According to r2SCAN meta-GGA, a complex of a substitutional Ba impurity at the Hf site and a substitutional F impurity at the O site in monoclinic hafnium dioxide (on O bonded to 3 Hf at 2.08 Å on average, magnetization 1 μB per cell at charge 0 and 0 μB per cell at charge -1) (remark: one charge is never the lowest (negative U); the host also self-traps holes; from an extrapolated curve; such barriers missed their lab check, and real ones can be far lower) has a classical barrier to hole trapping by the defect in charge state -1, from configuration-coordinate curves of 0.01 eV and a Marcus barrier for hole capture in charge state -1 of 0.05 eV.